Formula & Symmetry & Method & Bulk modulus [GPa] \\
\hline
MnMoN₂ & Pbcm & r²SCAN & 252 \\
Ta₃C₂ & P6₃mc & r²SCAN & 285 \\